Relaxed structures from a DFT study of interstitial Co at the perfect screw dislocation in Si (Fd-3m)

They can include metastable forms and reference structures, such as a clean host or a free molecule. Learned potentials proposed many of the starting structures, and made any amorphous part.

The defect in the dipole's cell (CoSi576, net moment 1 μB), relaxed in r2SCAN:
577
Lattice="20.3435 -18.8596 1.9249 19.8426 18.8596 -1.9245 0 0 15.3992" pbc="T T T"
Si 28.889 9.807 -0.955
Si 13.283 8.969 -0.691
Si 26.65 9.079 -0.725
Si 13.278 6.613 -0.625
Si 15.503 9.773 -0.553
Si 24.412 13.01 -0.573
Si 17.761 5.876 -0.458
Si 24.428 5.928 -0.522
Si 19.972 9.04 -0.491
Si 22.193 9.846 -0.532
Si 15.503 12.131 -0.524
Si 22.188 12.204 -0.483
Si 19.979 6.683 -0.446
Si 17.722 12.934 -0.446
Si 22.215 2.765 -0.281
Si 17.789 3.522 -0.317
Si 17.705 15.289 -0.318
Si 19.916 16.105 -0.294
Si 19.855 18.457 -0.052
Si 13.57 -0.454 0.049
Si 15.734 0.364 -0.028
Si 39.063 0.386 0.002
Si 5.599 0.441 0.078
Si 28.782 0.537 0.299
Si 24.643 -3.504 0.399
Si 13.503 -2.814 0.359
Si 5.49 2.786 0.355
Si 34.519 3.472 0.381
Si 26.864 -2.695 0.542
Si 32.297 2.656 0.529
Si 11.319 -3.705 0.643
Si 7.72 3.509 0.607
Si 11.306 -6.025 0.717
Si 7.711 5.884 0.703
Si 29.146 -6.673 0.843
Si 30.003 6.69 0.868
Si 30.016 9.043 0.932
Si 9.055 -6.692 1.043
Si 9.926 9.016 0.973
Si 9.926 6.652 1.051
Si 31.362 -5.908 1.189
Si 27.755 6.01 1.182
Si 12.162 9.759 1.194
Si 25.542 9.854 1.246
Si 31.358 -3.536 1.288
Si 27.739 3.69 1.264
Si 14.408 5.847 1.348
Si 25.543 12.217 1.304
Si 6.765 -2.665 1.378
Si 12.204 2.678 1.351
Si 16.631 6.645 1.441
Si 23.317 6.711 1.413
Si 16.625 9.001 1.389
Si 23.315 9.068 1.378
Si 18.846 9.806 1.434
Si 14.382 12.91 1.39
Si 4.546 -3.487 1.499
Si 33.589 -2.804 1.523
Si 25.556 2.796 1.544
Si 14.424 3.488 1.494
Si 21.099 5.905 1.488
Si 18.838 12.162 1.474
Si 21.056 12.969 1.465
Si 10.287 -0.551 1.603
Si 18.906 2.736 1.646
Si 21.113 3.548 1.629
Si 21.031 15.322 1.603
Si 33.488 -0.458 1.8
Si 25.497 0.435 1.846
Si 23.332 -0.382 1.922
Si 2.201 0.417 1.902
Si 12.405 0.354 1.883
Si 18.985 0.385 1.906
Si 35.709 0.359 1.903
Si 16.779 -0.432 1.956
Si 6.679 -0.34 2.026
Si 19.158 -16.122 2.172
Si 21.369 -15.305 2.196
Si 21.277 -3.54 2.21
Si 16.83 -2.784 2.187
Si 21.348 -12.95 2.33
Si 19.087 -6.701 2.338
Si 21.306 -5.894 2.35
Si 14.618 -3.589 2.29
Si 23.487 -2.723 2.258
Si 35.659 2.703 2.251
Si 4.366 3.576 2.28
Si 16.881 -12.22 2.37
Si 23.567 -12.147 2.406
Si 16.874 -9.862 2.422
Si 23.566 -9.789 2.44
Si 19.096 -9.057 2.38
Si 14.631 -5.944 2.42
Si 14.657 -13.025 2.463
Si 25.79 -6.627 2.515
Si 10.155 -2.775 2.511
Si 12.412 -9.089 2.624
Si 25.785 -8.982 2.578
Si 12.416 -6.741 2.631
Si 28.039 -3.494 2.586
Si 31.148 3.484 2.567
Si 28.027 -5.862 2.704
Si 8.814 2.868 2.655
Si 31.15 5.849 2.703
Si 28.798 0.566 2.817
Si 8.712 0.561 2.931
Si 28.889 9.837 2.91
Si 7.935 -5.87 3.036
Si 11.059 5.85 3.045
Si 32.511 -6.751 3.112
Si 28.901 2.871 3.1
Si 7.948 -3.5 3.154
Si 30.249 -2.771 3.226
Si 11.061 3.483 3.184
Si 13.283 6.636 3.233
Si 26.656 6.723 3.166
Si 13.277 8.998 3.17
Si 26.659 9.079 3.15
Si 24.434 5.935 3.335
Si 15.505 9.777 3.298
Si 22.189 9.841 3.317
Si 15.5 12.131 3.325
Si 24.408 13.001 3.267
Si 34.717 -3.594 3.44
Si 17.754 5.87 3.391
Si 19.974 6.678 3.402
Si 19.968 9.034 3.358
Si 22.186 12.198 3.364
Si 17.718 12.939 3.406
Si 36.929 -2.788 3.546
Si 3.397 -2.718 3.481
Si 15.56 2.699 3.478
Si 17.775 3.513 3.533
Si 24.451 3.581 3.468
Si 17.697 15.295 3.536
Si 22.241 2.769 3.571
Si 19.908 16.107 3.561
Si 26.765 -0.338 3.718
Si 3.245 -0.377 3.817
Si 36.886 -0.434 3.774
Si 15.606 0.356 3.832
Si 22.285 0.418 3.833
Si 32.504 0.353 3.844
Si 39.091 0.384 3.827
Si 19.84 18.458 3.823
Si 13.381 -0.459 3.932
Si 20.097 -0.402 3.86
Si 5.41 0.436 3.897
Si 22.501 -16.093 4.093
Si 18.034 -15.344 4.131
Si 17.95 -3.57 4.127
Si 20.16 -2.754 4.105
Si 30.384 -0.547 4.131
Si 24.635 -3.486 4.244
Si 13.49 -2.804 4.209
Si 5.474 2.795 4.208
Si 34.526 3.486 4.238
Si 18.009 -12.988 4.273
Si 24.689 -12.93 4.333
Si 20.229 -12.179 4.264
Si 20.221 -9.822 4.307
Si 22.444 -9.016 4.35
Si 15.755 -6.727 4.332
Si 22.438 -6.657 4.299
Si 17.972 -5.924 4.257
Si 13.538 -12.242 4.434
Si 15.757 -9.084 4.363
Si 24.66 -5.848 4.396
Si 26.855 -2.664 4.364
Si 32.305 2.676 4.385
Si 26.911 -12.149 4.506
Si 13.538 -9.889 4.501
Si 26.911 -9.794 4.519
Si 11.259 -3.526 4.459
Si 7.659 3.686 4.494
Si 11.265 -5.9 4.556
Si 7.67 6.005 4.569
Si 29.147 -6.683 4.694
Si 30.019 6.653 4.695
Si 29.14 -9.042 4.767
Si 9.929 9.027 4.824
Si 30.02 9.016 4.769
Si 9.049 -6.662 4.908
Si 9.922 6.669 4.896
Si 31.399 -6.02 5.019
Si 27.801 5.892 5.04
Si 31.413 -3.701 5.093
Si 27.81 3.52 5.145
Si 12.157 9.78 5.071
Si 25.529 9.876 5.094
Si 6.775 -2.698 5.199
Si 12.212 2.649 5.229
Si 14.407 5.833 5.197
Si 16.625 9 5.24
Si 23.31 9.07 5.228
Si 25.53 12.229 5.157
Si 14.385 12.903 5.246
Si 4.552 -3.502 5.338
Si 14.431 3.47 5.35
Si 21.095 5.908 5.337
Si 16.63 6.641 5.293
Si 23.312 6.713 5.263
Si 18.848 9.806 5.283
Si 18.843 12.163 5.321
Si 21.063 12.973 5.313
Si 33.602 -2.818 5.369
Si 25.578 2.792 5.394
Si 21.041 15.329 5.449
Si 8.692 0.532 5.452
Si 18.906 2.737 5.49
Si 21.117 3.553 5.471
Si 33.674 -0.461 5.672
Si 6.574 -0.373 5.731
Si 18.969 0.385 5.735
Si 25.677 0.446 5.658
Si 16.779 -0.434 5.761
Si 23.456 -0.371 5.76
Si 2.202 0.415 5.801
Si 35.84 0.356 5.754
Si 12.301 0.323 5.878
Si 19.18 -16.125 6.01
Si 21.387 -15.313 6.039
Si 16.825 -2.784 6.028
Si 14.615 -3.594 6.136
Si 21.287 -3.529 6.064
Si 23.502 -2.714 6.114
Si 35.709 2.699 6.075
Si 4.36 3.575 6.138
Si 21.357 -12.957 6.177
Si 16.885 -12.212 6.222
Si 19.1 -9.05 6.232
Si 19.093 -6.694 6.192
Si 21.312 -5.886 6.201
Si 14.664 -13.016 6.32
Si 23.575 -12.153 6.256
Si 16.879 -9.855 6.274
Si 23.567 -9.797 6.289
Si 14.631 -5.949 6.261
Si 12.407 -9.09 6.445
Si 25.793 -9.013 6.422
Si 12.408 -6.733 6.432
Si 25.786 -6.651 6.359
Si 28.008 -3.497 6.408
Si 8.822 2.755 6.361
Si 31.141 3.477 6.424
Si 28.011 -5.864 6.546
Si 10.164 -2.883 6.505
Si 31.14 5.846 6.557
Si 30.365 -0.572 6.651
Si 10.268 -0.578 6.782
Si 28.893 9.807 6.752
Si 7.918 -5.862 6.9
Si 30.257 -2.878 6.931
Si 11.041 5.847 6.887
Si 32.5 -6.723 7.009
Si 7.917 -3.497 7.036
Si 11.029 3.479 7.006
Si 26.652 6.73 6.965
Si 13.282 8.969 7.012
Si 26.655 9.077 6.971
Si 28.933 2.76 7.079
Si 13.278 6.613 7.076
Si 15.503 9.773 7.149
Si 24.411 13.01 7.128
Si 17.761 5.877 7.242
Si 24.436 5.932 7.175
Si 19.971 9.041 7.21
Si 22.193 9.847 7.169
Si 15.503 12.131 7.18
Si 22.188 12.205 7.217
Si 34.715 -3.608 7.289
Si 3.416 -2.719 7.324
Si 15.579 2.706 7.336
Si 24.452 3.579 7.313
Si 19.979 6.684 7.254
Si 17.722 12.933 7.255
Si 36.922 -2.788 7.407
Si 22.24 2.768 7.411
Si 17.789 3.523 7.383
Si 17.702 15.288 7.384
Si 19.913 16.105 7.407
Si 32.414 0.315 7.539
Si 22.292 0.416 7.642
Si 3.374 -0.376 7.677
Si 20.084 -0.401 7.69
Si 26.651 -0.373 7.696
Si 36.885 -0.438 7.669
Si 15.734 0.364 7.674
Si 39.071 0.385 7.7
Si 19.853 18.457 7.651
Si 13.57 -0.453 7.75
Si 5.599 0.441 7.779
Si 22.492 -16.091 7.957
Si 18.065 -15.338 7.966
Si 17.943 -3.564 7.974
Si 20.155 -2.752 7.953
Si 28.766 0.534 7.958
Si 34.576 3.477 8.045
Si 18.019 -12.985 8.118
Si 20.235 -12.178 8.11
Si 22.437 -6.663 8.149
Si 17.966 -5.92 8.106
Si 24.639 -3.505 8.095
Si 13.504 -2.813 8.06
Si 5.488 2.786 8.056
Si 24.691 -12.929 8.194
Si 20.224 -9.823 8.155
Si 15.753 -9.082 8.214
Si 22.445 -9.019 8.198
Si 15.747 -6.725 8.183
Si 24.659 -5.863 8.243
Si 26.857 -2.694 8.236
Si 32.384 2.644 8.155
Si 13.528 -12.231 8.284
Si 13.525 -9.867 8.347
Si 11.319 -3.704 8.344
Si 7.719 3.51 8.307
Si 26.905 -12.128 8.404
Si 26.908 -9.777 8.397
Si 11.307 -6.023 8.419
Si 7.711 5.885 8.403
Si 29.143 -6.667 8.54
Si 29.144 -9.032 8.619
Si 30.024 6.654 8.556
Si 30.028 9.017 8.628
Si 9.056 -6.691 8.748
Si 9.925 9.019 8.671
Si 9.925 6.655 8.751
Si 31.355 -5.893 8.888
Si 27.776 3.693 8.946
Si 27.767 6.01 8.875
Si 12.159 9.766 8.893
Si 25.544 9.85 8.944
Si 31.349 -3.514 8.981
Si 14.408 5.846 9.048
Si 25.544 12.214 9.003
Si 6.764 -2.664 9.08
Si 12.203 2.678 9.051
Si 16.63 6.646 9.142
Si 23.32 6.71 9.11
Si 16.625 9.002 9.091
Si 23.316 9.066 9.076
Si 18.845 9.807 9.134
Si 14.38 12.914 9.093
Si 4.545 -3.486 9.2
Si 33.594 -2.827 9.211
Si 25.581 2.803 9.24
Si 14.423 3.488 9.194
Si 21.102 5.904 9.186
Si 18.838 12.162 9.175
Si 21.056 12.969 9.166
Si 10.286 -0.55 9.303
Si 18.913 2.736 9.341
Si 21.123 3.548 9.32
Si 21.029 15.322 9.303
Si 33.498 -0.495 9.469
Si 25.519 0.444 9.55
Si 23.35 -0.377 9.624
Si 35.709 0.346 9.591
Si 2.2 0.417 9.604
Si 12.405 0.354 9.584
Si 18.988 0.385 9.607
Si 16.781 -0.432 9.656
Si 6.678 -0.339 9.727
Si 19.162 -16.123 9.873
Si 21.372 -15.306 9.898
Si 21.281 -3.537 9.911
Si 16.831 -2.785 9.887
Si 35.659 2.691 9.939
Si 21.349 -12.951 10.03
Si 19.089 -6.699 10.038
Si 21.308 -5.892 10.049
Si 14.619 -3.591 9.991
Si 23.493 -2.721 9.959
Si 4.363 3.576 9.983
Si 16.887 -12.217 10.068
Si 23.567 -12.147 10.107
Si 16.878 -9.861 10.121
Si 23.566 -9.789 10.14
Si 19.099 -9.055 10.08
Si 14.631 -5.946 10.12
Si 14.667 -13.026 10.155
Si 25.789 -6.626 10.215
Si 10.155 -2.775 10.211
Si 31.202 3.405 10.157
Si 12.415 -9.093 10.322
Si 25.785 -8.982 10.278
Si 12.417 -6.745 10.33
Si 28.024 -3.49 10.279
Si 28.024 -5.858 10.402
Si 28.758 0.562 10.442
Si 8.814 2.869 10.354
Si 31.144 5.774 10.404
Si 8.712 0.562 10.631
Si 28.892 9.823 10.602
Si 7.935 -5.87 10.737
Si 11.058 5.851 10.744
Si 32.506 -6.741 10.809
Si 26.66 9.072 10.848
Si 7.947 -3.5 10.855
Si 30.226 -2.75 10.92
Si 28.771 2.852 10.855
Si 11.061 3.484 10.883
Si 13.282 6.637 10.931
Si 26.657 6.715 10.862
Si 13.276 9 10.867
Si 24.434 5.933 11.033
Si 15.503 9.781 10.999
Si 22.19 9.839 11.016
Si 15.497 12.138 11.029
Si 24.408 12.999 10.966
Si 34.712 -3.59 11.145
Si 17.755 5.869 11.089
Si 19.974 6.677 11.1
Si 19.969 9.034 11.057
Si 22.187 12.196 11.064
Si 17.716 12.941 11.107
Si 36.925 -2.786 11.248
Si 3.396 -2.718 11.182
Si 15.562 2.698 11.176
Si 17.778 3.512 11.228
Si 24.451 3.579 11.16
Si 17.695 15.297 11.237
Si 22.241 2.767 11.265
Si 19.906 16.108 11.261
Si 26.785 -0.355 11.425
Co 30.613 1.636 11.356
Si 3.244 -0.377 11.518
Si 36.874 -0.432 11.476
Si 32.515 0.31 11.488
Si 15.605 0.356 11.531
Si 22.293 0.416 11.533
Si 39.082 0.383 11.53
Si 19.834 18.458 11.524
Si 13.38 -0.46 11.631
Si 20.103 -0.404 11.56
Si 5.409 0.437 11.598
Si 22.497 -16.093 11.797
Si 18.032 -15.349 11.834
Si 17.95 -3.572 11.827
Si 20.161 -2.756 11.806
Si 24.636 -3.491 11.948
Si 13.49 -2.805 11.908
Si 30.396 -0.574 11.915
Si 5.475 2.796 11.908
Si 34.524 3.488 11.926
Si 18.006 -12.991 11.973
Si 24.689 -12.93 12.034
Si 20.226 -12.182 11.965
Si 20.22 -9.824 12.007
Si 22.442 -9.019 12.05
Si 15.752 -6.734 12.032
Si 22.436 -6.66 11.999
Si 17.97 -5.928 11.957
Si 13.526 -12.267 12.127
Si 15.752 -9.093 12.062
Si 24.658 -5.852 12.096
Si 26.856 -2.677 12.077
Si 26.911 -12.147 12.206
Si 13.532 -9.907 12.198
Si 26.912 -9.792 12.219
Si 11.258 -3.529 12.158
Si 32.317 2.727 12.215
Si 7.659 3.686 12.194
Si 11.265 -5.904 12.255
Si 7.671 6.006 12.269
Si 29.146 -6.678 12.393
Si 30.01 6.625 12.391
Si 29.14 -9.038 12.466
Si 9.929 9.029 12.522
Si 30.016 8.996 12.461
Si 9.051 -6.672 12.603
Si 9.922 6.67 12.595
Si 31.396 -6.004 12.715
Si 27.785 5.888 12.75
Si 31.413 -3.678 12.789
Si 12.157 9.784 12.766
Si 25.529 9.873 12.791
Si 6.774 -2.697 12.898
Si 12.214 2.649 12.928
Si 27.729 3.52 12.887
Si 14.408 5.833 12.894
Si 16.626 9 12.938
Si 23.311 9.067 12.927
Si 25.53 12.226 12.855
Si 14.381 12.918 12.949
Si 4.552 -3.503 13.037
Si 14.432 3.47 13.047
Si 21.093 5.907 13.035
Si 16.63 6.641 12.991
Si 23.31 6.71 12.962
Si 18.848 9.806 12.981
Si 18.843 12.163 13.02
Si 21.063 12.972 13.012
Si 33.601 -2.795 13.073
Si 25.524 2.785 13.113
Si 21.041 15.328 13.147
Si 8.693 0.532 13.151
Si 18.904 2.736 13.186
Si 21.114 3.552 13.167
Si 6.574 -0.373 13.43
Si 33.645 -0.43 13.371
Si 18.968 0.384 13.431
Si 25.689 0.441 13.362
Si 16.778 -0.436 13.458
Si 23.464 -0.376 13.462
Si 2.198 0.415 13.502
Si 35.82 0.362 13.458
Si 12.301 0.323 13.577
Si 19.167 -16.126 13.72
Si 21.378 -15.314 13.744
Si 16.823 -2.787 13.726
Si 14.613 -3.598 13.834
Si 21.287 -3.531 13.765
Si 23.503 -2.718 13.817
Si 35.671 2.7 13.798
Si 4.359 3.574 13.838
Si 21.354 -12.958 13.878
Si 16.881 -12.213 13.922
Si 19.098 -9.052 13.932
Si 19.091 -6.695 13.891
Si 21.311 -5.888 13.901
Si 14.656 -13.014 14.022
Si 23.573 -12.155 13.956
Si 16.876 -9.856 13.974
Si 23.565 -9.799 13.989
Si 14.628 -5.954 13.96
Si 12.403 -9.101 14.141
Si 25.792 -9.016 14.122
Si 12.406 -6.741 14.13
Si 25.785 -6.654 14.059
Si 28.009 -3.509 14.113
Si 8.824 2.755 14.06
Si 10.164 -2.884 14.204
Si 31.097 3.533 14.19
Si 28.011 -5.872 14.251
Si 31.125 5.886 14.283
Si 30.374 -0.594 14.406
Si 10.268 -0.579 14.481
Si 7.918 -5.865 14.594
Si 30.258 -2.9 14.648
Si 11.042 5.848 14.586
Si 32.501 -6.719 14.702
Si 7.917 -3.499 14.733
Si 11.03 3.479 14.705
Si 26.642 6.733 14.672
Si 28.894 2.764 14.793
Si 34.713 -3.588 14.994
Si 3.416 -2.72 15.023
Si 15.579 2.706 15.035
Si 24.417 3.573 15.027
Si 36.922 -2.782 15.108
Si 32.402 0.335 15.264
Si 22.285 0.412 15.337
Si 3.375 -0.376 15.375
Si 20.079 -0.405 15.386
Si 26.664 -0.371 15.41
Si 36.873 -0.432 15.371
Si 22.491 -16.091 15.657
Si 18.039 -15.337 15.675
Si 17.941 -3.565 15.673
Si 20.152 -2.754 15.651
Si 18.013 -12.985 15.82
Si 20.231 -12.179 15.81
Si 22.437 -6.663 15.849
Si 17.964 -5.921 15.806
Si 24.69 -12.93 15.893
Si 20.222 -9.824 15.854
Si 15.751 -9.082 15.914
Si 22.443 -9.019 15.898
Si 15.745 -6.725 15.883
Si 24.659 -5.863 15.943
Si 13.522 -12.227 15.99
Si 13.523 -9.864 16.048
Si 26.905 -12.129 16.104
Si 26.908 -9.778 16.097
Si 29.144 -9.036 16.32
